| Crystal | Space group | Case | Theory | Remark | Core-level Ge 2p binding-energy shift (relative to Ge on Zr's site at charge 0) [eV] |
|---|---|---|---|---|---|
| monoclinic ZrO2 | P21/c | Ge on Zr's site next to interstitial O, charge +2, on the O site with 3 Zr at 2.05 to 2.16 Å, atom: Ge with 5 O at 1.81 to 2.00 Å, part of the defect | PBEsol ΔSCF on r²SCAN geometries | such values missed their lab check | 0.73 |